Calculated properties

DFT (PBEsol) gives a neutral Fe monovacancy (V_Fe) in FeK2GeTe4 (space group #121) (32-atom host supercell) (remark: doubtful: the moment doesn't fit the electron count, so bands are partly filled on this k-mesh) a net spin moment of the cell of 13.41 μB and a largest spin moment on one atom of 3.407 μB.
BEEF-vdW gives Bi incorporated on the Te sublattice (Bi_Te) in Ga2S2Te (space group #109) (1 out of 8) a net spin moment of the cell of 1 μB and a largest spin moment on one atom of 0.388 μB.